First-principles data

With DFT-LDA, we obtain for CoRu (space group P2/m) a magnetic moment of 0.00 μB/atom.

With r²SCAN, we obtain for AlCu2ScO4 (space group P-3m1) a lowest optical-branch frequency at the BZ center (negative for an imaginary mode) of 62.02 cm⁻¹.

Calculations on B2NP (space group P3m1) with DFT-LDA (remark: doubtful: it includes the strain energy of another functional's geometry) yield a formation energy from the elements of -0.11 eV per atom.

Calculations on hexagonal-diamond Ge (+1% uniaxial strain along [11-20]) with PET-OMAD-S (machine-learned potential) yield a lowest optical-branch frequency at the BZ center (negative for an imaginary mode) of 55.99 cm⁻¹.